With ωB97M-V//r2SCAN+rVV10, we obtain for the reaction O-H* + Hf(NMe2)4 → O-Hf(NMe2)3* + HNMe2 (Hf(NMe2)4 = tetrakis(dimethylamido)hafnium) at a full inhibitor layer of imidazole (bound by imidazole + OH* → C3H3N2* + H2O; 3.3 per nm²), less one molecule per cell, on amorphous HfO2 with 6.7 OH per nm² (1.19 nm² cell) (remark: not checked against measurements; one patch of a glass that a learned potential made) a reaction energy (from the separated reactants to the adsorbed products) of -1.98 eV and a reaction energy (from the separated reactants to the separated products) of -1.27 eV.